DFT results

We ran DFT-r2SCAN on Re6OsIr (P-6m2) and found that its 58.4 nm reflectivity calculated with time-dependent DFT is 47.8 %, its 30.4 nm reflectivity calculated with time-dependent DFT is 0.50 %, its absorption length at 58.4 nm (TDDFT) is 3.8 nm and its absorption length at 30.4 nm (TDDFT) is 30.5 nm. When LiRu7N (Imm2) is calculated with DFT (LDA), the 58.4 nm reflectivity calculated with time-dependent DFT is 26.0 %, the 30.4 nm reflectivity calculated with time-dependent DFT is 0.76 %, the absorption length at 58.4 nm (TDDFT) is 4.4 nm and the absorption length at 30.4 nm (TDDFT) is 21.6 nm.